Computed values

Y6InBiO2 [#225]
functional: PBEsol
formation energy: -1.49 eV/atom

HfTaTi2N4 [Pmm2]
functional: r2SCAN+D3(BJ)+SOC
formation energy: -1.74 eV/atom

SrLaPd2As2 [#164]
functional: HSE06
remark: doubtful: it includes the strain energy of another functional's geometry
formation energy: -1.33 eV/atom

Zr2Ir [#140]
functional: r2SCAN+SOC
formation energy: -0.74 eV/atom

InAg2Sb [#166]
functional: RPA@r2SCAN
formation energy: 0.12 eV/atom

TiHfSb [#107]
functional: AM05
remark: doubtful: it includes the strain energy of another functional's geometry
formation energy: -0.45 eV/atom

ordered As2Se0.5S0.5 [#2]
functional: rVV10
formation energy: -0.04 eV/atom

Li5Pd [#189]
functional: LDA
formation energy: -0.18 eV/atom

Ta2Ru3VN6 [#187]
functional: PBEsol
formation energy: -0.12 eV/atom

Hf2RhNi [#123]
functional: HSE06
formation energy: -0.66 eV/atom

KRbNaInF6 [#216]
functional: PBEsol+D3
formation energy: -3.03 eV/atom

In4BSb5 [#160]
functional: r2SCAN
formation energy: 0.05 eV/atom

Ti3Pt3GeSi2 [#44]
functional: optB88-vdW
remark: doubtful: it includes the strain energy of another functional's geometry
formation energy: -0.88 eV/atom

Cs2Sn2Br2Cl3I [#38]
functional: LDA
formation energy: -1.52 eV/atom

CaB2ZrO6 [#167]
functional: SCAN+rVV10
formation energy: -3.26 eV/atom

BeZn3S4 [#156]
functional: PBEsol
formation energy: -0.86 eV/atom